K₂TaNbO₆ in Pm, #6 (-3% (001) biaxial strain) was studied in PBEsol, where its calculated direct gap E_g,dir equals 2.484 eV.
Within PBE+D3(BJ), ordered WSe₁.₇₅Te₀.₂₅ in P3m1, #156 (+1% (0001) biaxial strain) is found to have an a of 3.340 Å, a length of lattice vector c of 25.72 Å, a crystal density of 9.460 g/cm3, an average distance from each atom to its closest neighbor of 2.559 Å, a shortest Te nearest-neighbour distance of 2.711 Å and a distance from Te to its farthest first-shell neighbor of 2.711 Å.
A sheet of PbI2 was studied in HSEsol, where its VBM depth below vacuum equals 7.12 eV.
Within PBEsol, Sr₂MgReS₆ in Fm3̄m, #225 (input cell with Fm-3m symmetry) is found to have an average volume per atom of 21.4 Å³/atom.
Within PBE, MnCd₃ in P4/mmm, #123 is found to have an a of 4.440 Å, a length of lattice vector c of 4.030 Å, a crystal density of 8.197 g/cm3, an average distance from each atom to its closest neighbor of 2.998 Å, a shortest Mn nearest-neighbour distance of 2.998 Å and a distance from Mn to its farthest first-shell neighbor of 3.139 Å.
GeSn3S5Se3 in Pm was studied in MACE-MPA-0+D3(BJ) (machine-learned potential) (remark: without LO-TO splitting), where its highest Γ-point phonon frequency equals 319 cm-1.
Al4Se3S in P3m1 was studied in LDA (remark: doubtful: it includes the strain energy of another functional's geometry), where its heat of formation equals -0.74 eV atom⁻¹.
Within PBE, LaLuF₆ in P2/m, #10 (using the YLuF₆ cell parameters) (remark: doubtful; without LO-TO splitting) is found to have a highest Γ-point phonon frequency of 561 cm-1.
elpasolite K₂NaFeF₆ was studied in PBE+U, where its average volume per atom equals 15.1 Å³/atom.
Within TPSS, ordered Hf₀.₅Ti₀.₅O₂ in R3̄m, #166 is found to have an electron effective mass m* of 1.04 m0.
WBC in P6̄m2, #187 was studied in r²SCAN, where its average volume per atom equals 9.2 Å³/atom.
HfGe₂Si₃N₈ in Pm, #6 (-0.8% (100) biaxial strain) was studied in PBEsol (remark: doubtful), where its direction-averaged hole mass m_h (harmonic mean) equals 1.361 m0.
AgGa₂ in R3̄m, #166 was studied in PBE, where its crystal density equals 7.491 g/cm3, its average distance from each atom to its closest neighbor equals 2.842 Å, its a equals 3.078 Å, its length of lattice vector c equals 20.05 Å and its mean bond length between the Ga site and its 12 nearest neighbours equals 2.962 Å.
Hf₂Ti₂NbN₅ in Cm, #8 (uniaxial strain ∥ [001]: +2%) was studied in LAK, where its calculated E_gap equals 0.00 eV.
Within PBE, AgPt₂AsO₄ in Immm, #71 is found to have a near-Fermi-level density of states (DOS, window half-width ≈ 0.2 eV) of 0.804 states/eV per atom.
NaAgCl₂ in P3̄m1, #164 was studied in PW91 (remark: doubtful: it includes the strain energy of another functional's geometry), where its heat of formation equals -1.17 eV atom⁻¹.